Calculated properties

formula & space group & system & method & result \\
\hline
α-Al$_2$O$_3$ & R$\bar{3}$c & substitutional N impurity at the O site complexed with a substitutional Mg impurity at the Al site (NO–MgAl), charge -1, spin 1/2, about C1 symmetry, nucleus: Al with 1 N at 1.86 Å and 5 O at 1.86 to 2.01 Å, 1.86 Å from the atom with the most spin & PBEsol on HSE06 geometries & quadrupole coupling constant C$_Q$(²⁷Al) -9.16 MHz; N↑ − N↓ in the atom's Voronoi cell 0.001 electrons \\
wurtzite AlN & P63mc & Ca on Al's site next to Zr on Al's site, charge +1, spin 1/2, about C1 symmetry, nucleus: Al with 4 N at 1.85 to 1.90 Å, 1.9 Å from the atom with the most spin, the higher in isotropic coupling's size of 2 such & HSE06 & quadrupole coupling constant C$_Q$(²⁷Al) 6.64 MHz; quadrupolar asymmetry parameter η$_Q$ 0.75; N↑ − N↓ in the atom's Voronoi cell -0.005 electrons; PAW-sphere s spin population of the atom -0.003 electrons; p contribution to the site's PAW-sphere spin magnetisation -0.006 electrons; d-orbital spin population in the atom's PAW sphere 0.003 electrons \\